Simulation summary

According to r2SCAN, Y4NS3 in Cmmm, No. 65 has a volume per atom of 19.6 Å³ per atom. According to r2SCAN, the Mössbauer signal from 237Np nuclei in NpNa3S4 in P2/c, No. 13 has an isomeric shift of Np referred to NpAl2 of -21 mm/s.